Simulation summary

According to r2SCAN+rVV10 and r2SCAN, Tl2PdCl4 in P4/mmm, No. 123 has a wavenumber ν̃ of the most intense IR line of 317 cm⁻¹, an integrated intensity of the strongest infrared absorption band of 183 km/mol, a total integrated IR intensity of 594 km/mol and a highest polar LO phonon frequency of 326 cm⁻¹.
At the DFT (r2SCAN) level, MgCd4O5 in I4/m, No. 87 shows a wavenumber ν̃ of the most intense IR line of 240 cm⁻¹, an integrated intensity of the strongest infrared absorption band of 1900 km/mol, a total integrated IR intensity of 6281 km/mol and a highest polar LO phonon frequency of 520 cm⁻¹.
At the DFT (r2SCAN) level, SrSc2S4 in Pnma, No. 62 shows a wavenumber ν̃ of the most intense IR line of 229 cm⁻¹, an integrated intensity of the strongest infrared absorption band of 957 km/mol, a total integrated IR intensity of 4777 km/mol and a highest polar LO phonon frequency of 397 cm⁻¹.
At the r2SCAN+rVV10 and r2SCAN level, CdC5ONH5Cl2 in C2/c, No. 15 shows a wavenumber ν̃ of the most intense IR line of 1534 cm⁻¹, an integrated intensity of the strongest infrared absorption band of 845 km/mol, a total integrated IR intensity of 4134 km/mol and a highest polar LO phonon frequency of 3490 cm⁻¹.
According to DFT (r2SCAN), K3PdH5 in P4/mbm, No. 127 has a wavenumber ν̃ of the most intense IR line of 1554 cm⁻¹, an integrated intensity of the strongest infrared absorption band of 2166 km/mol, a total integrated IR intensity of 8097 km/mol and a highest polar LO phonon frequency of 1630 cm⁻¹.
According to DFT (r2SCAN), Li3RhH4 in Cmcm, No. 63 has a wavenumber ν̃ of the most intense IR line of 1565 cm⁻¹, an integrated intensity of the strongest infrared absorption band of 1960 km/mol, a total integrated IR intensity of 6038 km/mol and a highest polar LO phonon frequency of 1903 cm⁻¹.
At the r2SCAN+rVV10 and r2SCAN level, HgZn3Te4 in Pmn2_1, No. 31 shows a wavenumber ν̃ of the most intense IR line of 176 cm⁻¹, an integrated intensity of the strongest infrared absorption band of 179 km/mol, a total integrated IR intensity of 1048 km/mol and a highest polar LO phonon frequency of 202 cm⁻¹.
At the DFT (r2SCAN) level, Sr2H3I in P-3m1, No. 164 shows a wavenumber ν̃ of the most intense IR line of 474 cm⁻¹, an integrated intensity of the strongest infrared absorption band of 6464 km/mol, a total integrated IR intensity of 10907 km/mol and a highest polar LO phonon frequency of 1024 cm⁻¹.